DFT results

Br5Cs3Li2 (Imm2), neutral V_Li defect, 30-atom cell
functional: r²SCAN
net spin magnetisation per cell: 1 μB
largest single-site spin moment (m_max): 0.383 μB

BNi2Pt (Cmcm), (010) surface plane, 8.3 Å film
functional: GGA-PBEsol
surface energy σ: 2.14 J m-2

CdMgSSe (P3m1), Sb_S defect (next to 3 Cd and 1 Mg), 1 in 8
functional: GGA-PBEsol
remark: doubtful: the moment doesn't fit the electron count, so bands are partly filled on this k-mesh
net spin magnetisation per cell: 0.556 μB
largest single-site spin moment (m_max): 0.167 μB

Co4GaSe8 (F-43m), (001) surface plane, 5.0 Å film
functional: HSE
WF: 5.59 eV

Hf3Se2, neutral Hf vacancy (10-fold site) in a sheet, 20-atom cell
functional: r²SCAN
thickness d from the bottommost to the topmost atom: 5.640 angstrom
mean outward NN displacement Δr around the defect: -0.070 angstrom
maximum host-atom displacement: 0.090 angstrom

Sb4Y2Zn (P-4m2), Bi_Sb defect (site 3 of 3), 1 in 16
functional: HSE
density of states within about 0.4 eV of the Fermi energy: 0.242 states/eV per atom

K4NbO12Ta3 (R-3m), Sr_K defect (site 1 of 2), 1 in 8
functional: GGA-PBEsol
energy of substitution: -2.25 eV

Al4As3Sb (Cm), S_As defect (site 4 of 4), 16.7% S
functional: GGA-PBEsol
calculated largest eigenvalue gap in the neighborhood of the Fermi level: 0.591 eV
calculated E_gap (HOMO-LUMO): 0.000 eV